{"compound": "monoclinic SnTaSi₂CGe₃", "space_group": "#8", "method": "HISS", "volume [Å³ per atom]": 20.5}
{"compound": "Mg5HgO6", "space_group": "C2/m", "method": "DFT-PBEsol", "volume [Å³ per atom]": 10.3}
{"compound": "tetragonal Au₂Mn", "space_group": "#139", "method": "DFT-r2SCAN", "volume [Å³ per atom]": 16.7}
{"compound": "monoclinic Al₆AgCuNi₄", "space_group": "#12", "method": "DFT-PBEsol", "volume [Å³ per atom]": 12.6}